{"compound": "FeNi2ZnC", "space_group": "P4/mmm", "method": "r²SCAN", "interband ε2 (0.5 eV)": 43, "interband ε2 (0.75 eV)": 38, "interband ε2 (1 eV)": 26, "interband ε2 (1.25 eV)": 34, "interband ε2 (1.5 eV)": 33, "interband ε2 (2 eV)": 16}
{"compound": "BaNd2Mn2O7", "space_group": "I4/mmm", "method": "r2SCAN+U", "reflectance (450 nm) [%]": 9, "reflectance (550 nm) [%]": 7, "reflectance (633 nm) [%]": 15, "reflectance (650 nm) [%]": 14}
{"compound": "Sc2GaVO6", "space_group": "R3", "method": "r2SCAN+U", "hole mass (in the ab plane) [m_e]": 19, "hole mass (along c) [m_e]": 27}
{"compound": "Ag2GaCl6", "space_group": "C2/c", "method": "r2SCAN+rVV10", "states at the Fermi level [per eV per atom]": 0.35}